{"formula": "ferroelectric LN", "case": "Rh_Nb center", "xc": "DD-RSH-CAM", "remark": "less sure for a partly filled d or f shell", "(+/-) level relative to the valence band maximum [eV]": 2.64, "(+/-) level's depth below the conduction band minimum [eV]": 3.56, "(-/2-) level relative to the valence band maximum [eV]": 2.77, "(-/2-) level's depth below the conduction band minimum [eV]": 3.43}
{"formula": "MgZn7Se8", "sg": "F-43m", "case": "interstitial Li, an ordered alloy", "xc": "DD-RSH-CAM + a hydrogenic model with r2SCAN's band mass", "remark": "a lower state may be missing; this method missed its lab check", "(+/0) level relative to the valence band maximum [eV]": 3.18, "(+/0) level's depth below the conduction band minimum [eV]": 0.02}
{"formula": "zincblende cadmium telluride", "sg": "F-43m, No. 216", "case": "F_i center", "xc": "r2SCAN+rVV10 with HSE06 band edges", "remark": "a lower state may be missing; spin-orbit coupling matters here, and is left out", "(+/-) level relative to the valence band maximum [eV]": 0.14, "(+/-) level's depth below the conduction band minimum [eV]": 1.44}
{"formula": "cubic La2O3", "sg": "Ia-3", "case": "interstitial Ar", "xc": "DD-RSH-CAM", "remark": "the carriers may be the host's own; a lower state may be missing; r2SCAN misplaces the host's 4f levels; a charge may not be stable; the host's gap may be too wide; the guest may have taken a host atom's site; this method missed its lab check", "(2+/+) level relative to the valence band maximum [eV]": 1.29, "(2+/+) level's depth below the conduction band minimum [eV]": 4.93, "(+/0) level relative to the valence band maximum [eV]": 1.31, "(+/0) level's depth below the conduction band minimum [eV]": 4.91}
{"formula": "wurtzite gallium(III) nitride", "sg": "P6_3mc, No. 186", "case": "Li_Ga–Si_Ga complex, minimum-energy configuration at every charge state", "xc": "HSE06", "remark": "its two charges lie on unlike sites or axes; not checked against measurements", "(+/0) level relative to the valence band maximum [eV]": 0.26, "pressure coefficient of ε(+1/0) − EV [meV/GPa]": -7, "pressure dependence of the (+1/0) level depth below EC, d(EC − ET)/dP [meV/GPa]": 45}
{"formula": "Ca adatom on free-standing monolayer 2H-WS2", "xc": "dielectric-dependent range-separated hybrid r2SCAN", "remark": "a shallow level, mostly set by the cell's size; depends on the cell's size; such values missed their lab check", "(+/0) level relative to the valence band maximum [eV]": 2.10, "(+/0) level's depth below the conduction band minimum [eV]": 0.83, "ε(+1/0) − E_vac [eV]": -4.33}
{"formula": "diamond cubic Si", "sg": "Fd-3m", "case": "C on Si's site next to interstitial Cl, net spin 1 μB at charge 0 and 0 μB at charge -1, in a metastable form at charge -1", "xc": "HSE06", "remark": "one charge would lose its carrier to a band", "(0/-) level relative to the valence band maximum [eV]": 1.21, "(0/-) level's depth below the conduction band minimum [eV]": -0.07}
{"formula": "beta-gallia", "sg": "C2/m, No. 12", "case": "S_O–v_Ga complex, Ga site with 4 O neighbours at a mean 1.84 Å and O site with 3 Ga neighbours at a mean 1.87 Å, magnetic moment 0 μ_B at q = +1 and 1 μ_B at q = 0", "xc": "r²SCAN", "remark": "one charge is never the lowest (negative U); the same atoms are lower as another defect; it has rearranged away from the named sites; this method missed its lab check", "(+/0) level relative to the valence band maximum [eV]": 2.70, "(+/0) level's depth below the conduction band minimum [eV]": 0.33}